{"compound": "trigonal CaMg2Sb2(0001)", "space_group": "P-3m1", "system": "7.5-Å-thick slab", "method": "PBE+D3(BJ)", "remark": "doubtful: it includes the strain energy of another functional's geometry", "specific surface energy [J/m^2]": 0.7}
{"compound": "orthorhombic Sc3AlIn2N6", "space_group": "Pmm2", "method": "r2SCAN", "atomic volume [A^3/atom]": 11}
{"compound": "rhombohedral MgRuO3", "space_group": "R3c", "method": "HSE06", "net magnetic moment μ [Bohr magnetons per atom]": 0.4}
{"compound": "cubic CsScBr3", "space_group": "Pm-3m", "method": "PBEsol", "compression modulus [GPa]": 32}
{"compound": "trigonal Pb3Si2C3", "space_group": "P3m1", "system": "two-dimensional (2D) nanosheet, layer count 1", "method": "PET-MAD-S 1.6 (machine-learned potential)", "remark": "doubtful: it includes the strain energy of another functional's geometry", "formation energy [eV per atom]": 0.6}
{"compound": "Pt2Mo-type VNi2", "space_group": "Immm", "method": "r2SCAN", "remark": "doubtful: it includes the strain energy of another functional's geometry", "formation energy [eV per atom]": -0.2}
{"compound": "R8 Ge", "space_group": "R-3", "system": "P at a substitutional site (site 2 of 2), 1-in-32 replacement", "method": "PET-OMAD-S (machine-learned potential)", "substitution energy E_sub [eV]": 0.2}
{"compound": "Ga3PAs2", "space_group": "P3m1", "system": "(11-20) surface, 5.9 Å film", "method": "PBE", "remark": "doubtful: it includes the strain energy of another functional's geometry", "specific surface energy [J/m^2]": 0.7}
{"compound": "hexagonal La2O3", "space_group": "P-3m1", "system": "Sr replacing La, with 16.7% strontium", "method": "PBE", "remark": "doubtful", "M_tot per cell [Bohr magnetons]": 0.000, "largest atomic spin magnetic moment [Bohr magnetons]": 0.000}
{"compound": "monoclinic CrBr2", "space_group": "C2/m", "system": "two-dimensional (2D) nanosheet, layer count 1", "method": "r2SCAN+rVV10", "remark": "not the ground state", "largest atomic spin magnetic moment [Bohr magnetons]": 3.553}
{"compound": "tetragonal SrPbTi2O6", "space_group": "I4mm", "system": "Ag replacing Pb, 1-in-4 replacement", "method": "AM05", "remark": "doubtful", "M_tot per cell [Bohr magnetons]": 0.417, "largest atomic spin magnetic moment [Bohr magnetons]": 0.062}
{"compound": "tetragonal TiCuAl4(100)", "space_group": "P4/nmm", "system": "6.0-Å-thick slab", "method": "PBE", "average nearest-neighbour interatomic distance [Å]": 2.532, "slab thickness d between the centres of the outermost atoms [Å]": 5.179, "minimum distance between any two atoms [Å]": 2.380}